With r2SCAN+rVV10, we obtain for ordered CrTeI0.5Cl0.5 in No. 25 a minimum Cr–Cl interatomic distance of 2.43 Å, a minimum Cr–I interatomic distance of 2.70 Å and a minimum Cr–Te interatomic distance of 2.71 Å.
With DFT-r2SCAN, we obtain for Cu2NiSr in No. 160 a minimum Ni–Cu interatomic distance of 2.40 Å, a first-neighbor distance r(Cu–Cu) of 2.41 Å and a minimum Sr–Ni interatomic distance of 2.88 Å.
Calculations on Ru5TiSc2Si2 in No. 127 with DFT-r2SCAN yield a minimum Ru–Si interatomic distance of 2.34 Å, a minimum Ti–Ru interatomic distance of 2.63 Å and a minimum Sc–Si interatomic distance of 2.74 Å.
With DFT-r2SCAN, we obtain for AlZn2CuSr in No. 44 a minimum Cu–Al interatomic distance of 2.49 Å, a minimum Cu–Zn interatomic distance of 2.51 Å and a minimum Sr–Zn interatomic distance of 3.26 Å.
Calculations on CuPt4Ca2As3 in No. 115 with DFT-r2SCAN yield a minimum Pt–As interatomic distance of 2.41 Å, a minimum Pt–Cu interatomic distance of 2.49 Å and a minimum Ca–Cu interatomic distance of 3.25 Å.
Calculations on Ti2CrNa2Se6 in No. 2 with DFT-r2SCAN yield a minimum Cr–Se interatomic distance of 2.55 Å, a minimum Ti–Se interatomic distance of 2.55 Å and a minimum Na–Se interatomic distance of 2.94 Å.
Calculations on EuCm3V4O16 in C222 with DFT-r2SCAN yield a minimum V–O interatomic distance of 1.71 Å, a minimum Eu–O interatomic distance of 2.37 Å and a nearest-neighbour distance d(Cm–O) of 2.38 Å.
With DFT-r2SCAN, we obtain for Ti4Cd3SrO12 in No. 204 a minimum Ti–O interatomic distance of 1.97 Å, a minimum Cd–O interatomic distance of 2.26 Å and a minimum Sr–O interatomic distance of 2.70 Å.
With DFT-r2SCAN, we obtain for Eu2Ge in Pnma a minimum Eu–Ge interatomic distance of 3.06 Å.
With r2SCAN+rVV10, we obtain for SnY2S4 in No. 227 a minimum Sn–S interatomic distance of 2.73 Å and a minimum Y–S interatomic distance of 2.74 Å.
Calculations on ZnCdKCl5 in No. 15 with r2SCAN+rVV10 yield a minimum Zn–Cl interatomic distance of 2.26 Å, a minimum Cd–Cl interatomic distance of 2.50 Å and a minimum K–Cl interatomic distance of 3.06 Å.
With DFT-r2SCAN, we obtain for Rh3Er2Ge5 in No. 15 a minimum Rh–Ge interatomic distance of 2.38 Å and a minimum Er–Ge interatomic distance of 3.00 Å.
With DFT-r2SCAN, we obtain for NiLa5 in No. 8 a minimum La–Ni interatomic distance of 2.88 Å and a first-neighbor distance r(La–La) of 3.61 Å.
Calculations on Sr3CaGa in P42/mnm with DFT-r2SCAN yield a first-neighbor distance r(Ga–Ga) of 2.60 Å, a minimum Ca–Ga interatomic distance of 3.27 Å and a minimum Sr–Ga interatomic distance of 3.41 Å.
Calculations on Hf3TaMn4 in P4/mmm with DFT-r2SCAN yield a minimum Ta–Mn interatomic distance of 2.66 Å and a minimum Hf–Mn interatomic distance of 2.70 Å.
Calculations on CsRbMnF5 in Pmmm with r2SCAN+U yield a minimum Mn–F interatomic distance of 1.87 Å, a minimum Rb–F interatomic distance of 2.99 Å and a minimum Cs–F interatomic distance of 3.13 Å.
Calculations on ordered LaPd2Sn1.5Si0.5 in No. 115 with DFT-r2SCAN yield a minimum Pd–Si interatomic distance of 2.58 Å, a minimum Pd–Sn interatomic distance of 2.58 Å and a minimum La–Sn interatomic distance of 3.42 Å.
With DFT-r2SCAN, we obtain for Os4PuP12 in No. 204 a first-neighbor distance r(P–P) of 2.31 Å, a minimum Os–P interatomic distance of 2.36 Å and a minimum Pu–P interatomic distance of 3.10 Å.
Calculations on Sc4MgRu3 in P4/mmm with DFT-r2SCAN yield a minimum Sc–Ru interatomic distance of 2.76 Å and a minimum Sc–Mg interatomic distance of 2.91 Å.
With r2SCAN+rVV10, we obtain for ThRaP2 in No. 166 a minimum Th–P interatomic distance of 2.94 Å and a minimum Ra–P interatomic distance of 3.36 Å.
With r2SCAN+U+rVV10, we obtain for Mn5SrCl12 in No. 12 a minimum Mn–Cl interatomic distance of 2.54 Å and a minimum Sr–Cl interatomic distance of 2.84 Å.
Calculations on AlCuAg2S4 in No. 82 with DFT-r2SCAN yield a minimum Al–S interatomic distance of 2.26 Å, a minimum Cu–S interatomic distance of 2.26 Å and a minimum Ag–S interatomic distance of 2.50 Å.
Calculations on vanadium diiodide (VI2) in No. 166 with r2SCAN+U+rVV10 yield a minimum V–I interatomic distance of 2.86 Å.
With DFT-r2SCAN, we obtain for Co4Ir5 in I4/mmm a first-neighbor distance r(Co–Co) of 2.59 Å and a minimum Co–Ir interatomic distance of 2.61 Å.